hybrid DFT (HSE06) run on monoclinic rubidium lanthanum yttrium oxide (Rb2LaYO4) [P2/m] finished: mean Rb–neighbor distance (6 nearest neighbors) = 2.960 Å
DFT (r2SCAN) run on monoclinic CsRbTlInO4 [P2/m] finished: mean Rb–neighbor distance (6 nearest neighbors) = 2.889 Å, mean Cs–neighbor distance (6 nearest neighbors) = 2.968 Å
DFT (r2SCAN) run on orthorhombic cesium rubidium silver fluoride (Cs2RbAgF4) [Immm] finished: mean Rb–neighbor distance (6 nearest neighbors) = 3.027 Å